r2SCAN meta-GGA gives Sc7GaN7 (space group P3m1) a density of 4.50 g/cm³, an energy above competing phases of 118 meV/atom, a cohesive energy of 6.22 eV/atom and a states at Fermi level of 0.27 per eV per atom. r2SCAN+rVV10 gives trigonal Hf₃Ta₆Ge₂C₇ (space group P3m1, No. 156) a density of 13.16 g/cm³, a cohesive energy of 8.10 eV/atom and a states at Fermi level of 0.215 per eV per atom. r2SCAN meta-GGA predicts that monoclinic Zr₂Ti₂WC₅ (space group C2/m, No. 12) has a density of 7.69 g/cm³, an energy above competing phases of 92 meV/atom, a cohesive energy of 7.43 eV/atom and a states at Fermi level of 0.29 per eV per atom. r2SCAN meta-GGA predicts that triclinic SnV₁₆S₂₄ (space group P1̄, No. 2) has a density of 3.87 g/cm³, an energy above competing phases of 21 meV/atom and a cohesive energy of 4.84 eV/atom. r2SCAN meta-GGA gives triclinic AgSc₁₅O₁₆(SeO₃)₈ (space group P1, No. 1) a density of 3.95 g/cm³, an energy above competing phases of 17 meV/atom and a cohesive energy of 5.67 eV/atom. r2SCAN meta-GGA predicts that rhombohedral CsSc₃Th₂S₆ (space group R3̄m, No. 166) has a density of 5.66 g/cm³, a cohesive energy of 5.51 eV/atom and a states at Fermi level of 0.412 per eV per atom. r2SCAN meta-GGA gives MoMnCo2 (space group Fm-3m) a density of 8.81 g/cm³, an energy above competing phases of 47 meV/atom, a cohesive energy of 4.64 eV/atom and a states at Fermi level of 0.30 per eV per atom. r2SCAN+rVV10 gives cubic YSc₃C₃ (space group P2₁3, No. 198) a density of 4.29 g/cm³ and a cohesive energy of 6.30 eV/atom. r2SCAN meta-GGA predicts that orthorhombic ZnBeS₂ (space group Pmc2₁, No. 26) has a density of 3.39 g/cm³, an energy above competing phases of 45 meV/atom and a cohesive energy of 3.85 eV/atom. r2SCAN meta-GGA gives tetragonal Li₂MgZn₄TiS₈ (space group P4̄, No. 81) a density of 3.07 g/cm³ and a cohesive energy of 3.65 eV/atom. r2SCAN meta-GGA predicts that Zn6(IO6)2(O2) (space group P-1) has a density of 4.90 g/cm³, a cohesive energy of 3.22 eV/atom and a states at Fermi level of 0.282 per eV per atom. r2SCAN meta-GGA gives cubic WTc₂Si (space group Fm3̄m, No. 225) a density of 12.11 g/cm³, an energy above competing phases of 1 meV/atom, a cohesive energy of 6.61 eV/atom and a states at Fermi level of 0.28 per eV per atom.